DFT results

1. TiCoGe (P-62m): DFT-PBE net moment 0.10 μB per atom
2. Au4N3F3 (C2): PET-MAD-S 1.6 (machine-learned potential) lowest optical phonon at the zone centre (negative if imaginary) -133.2 cm⁻¹
3. HfTiS2Se2 (P2/m), isolated sheet, layer count 1: DFT-PBEsol (remark: doubtful) density of states within about 0.2 eV of the Fermi level 0.116 states/eV per atom
4. CdPbSSe (R3m), (11-20) surface, 6.1 Å film: HSE06@PBE ionization potential 5.62 eV
5. galena (PbS), (110)-oriented surface, 4.2 Å slab: DFT-HSE06 ionization potential 5.31 eV [experiment: PbS (Fm-3m): ionisation energy = 5 eV (photoemission threshold)]
6. B2 TiRu (Pm-3m), neutral N interstitial, 32-atom cell, Ti-rich: PET-MAD-S 1.6 (machine-learned potential) defect formation energy -0.59 eV
7. HfTiO4 (P2_12_12), (010)-oriented surface, 7.6 Å slab: HSEsol electron affinity 3.43 eV
8. PtBi2 (I4/mmm), (100)-oriented surface, 5.1 Å slab: DFT-PBE density of states within about 0.2 eV of the Fermi level 0.534 states/eV per atom
9. TaNbP2 (Pmm2), (010)-oriented surface, 14.9 Å slab: SevenNet-0 (machine-learned potential) surface energy 2.05 J/m²
10. TaN, (11-20) thin film, ca. 10 Å thick: DFT-PBE lattice constant a 2.900 Å, lattice constant b 5.113 Å, mean distance to the nearest neighbour 2.174 Å, height between the outermost atoms 8.680 Å
11. Mo3Ir (Pm-3n), Pt substituting for Ir, x_Pt = 25%: DFT (LDA) density of states within about 0.4 eV of the Fermi level 1.085 states/eV per atom
12. Sb4S3Te3 (C2/m): DFT (LDA) shortest distance between two atoms 2.641 Å
13. HfZrSn2O8 (Pmm2): DFT-r2SCAN highest zone-centre vibration of the computed cell 958.6 cm⁻¹, energy of mixing from HfSnO4 and ZrSnO4 in the Pmma structure 0.066 meV/atom
14. Li3Ag3Sn2 (Pmm2), neutral Sn interstitial, biaxially strained by -1% in the (001) plane (ordered-cell indices), supercell of 32 atoms, chemical potentials of the pure elements: optB88-vdW (remark: doubtful: it includes the strain energy of another functional's geometry) defect formation energy 2.22 eV
15. LaCuSb2 (P4/nmm), neutral La monovacancy, periodic cell with 32 atoms: DFT-PBEsol mean outward shift of the defect site's first shell of neighbours -0.071 Å, largest shift of a host atom 0.189 Å
16. InGaNAs (R3m), neutral In on the Ga site, periodic cell with 28 atoms: PBE+D3 density of states within about 0.4 eV of the Fermi level 0.295 states/eV per atom
17. MgHg3SO3 (P3m1): DFT-PBEsol (remark: doubtful) elastic constant C44 2.10 GPa, Poisson's ratio (Hill average) 0.467
18. Nb2RuPt (P4/mmm), neutral Nb on the Pt site, 32-atom host supercell, chemical potentials taken from the elemental phases: DFT-r2SCAN defect formation energy 1.04 eV
19. Sn2Si3Ge4C (P3m1): DFT-PBEsol density of states within about 0.4 eV of the Fermi level 0.211 states/eV per atom
20. 3C-SiC (F-43m), (110)-oriented surface, H-passivated thin film, t = 10.8 Å: PET-OMAD-S+D3(BJ) (machine-learned potential) surface energy relative to the bulk and H2 molecules 0.301 J/m²
21. NaAuO2 (C2/m), (100)-oriented surface, 8.9 Å slab: DFT-PBE surface energy 0.20 J/m²
22. BaCaF4 (R-3m): HSE06@PBE calculated widest gap near the Fermi level 8.371 eV, calculated gap between filled and empty levels 8.371 eV
23. CdMg3S3Se (R3m): WC volume 24.3 Å³ per atom
24. θ-CuGa2, (001)-oriented surface, 11.5 Å slab: PW91 density of states within about 0.2 eV of the Fermi level 0.394 states/eV per atom